Computed values

At the PET-OMat-S (machine-learned potential) level, ordered Na0.5Rb0.5SnI3 [P4/mmm] shows a volume of 49 Å³/atom. At the PBEsol level, Cs2AgScCl6 [P4/mmm] shows a volume of 28 Å³/atom.